Calculated properties

- Cs2Ba3W3Re2O20 [I4_1/a, no. 88]: r²SCAN calculated bandgap energy 3.72 eV
- Mg2PtO4 [P1, no. 1]: HSE calculated bandgap energy 2.75 eV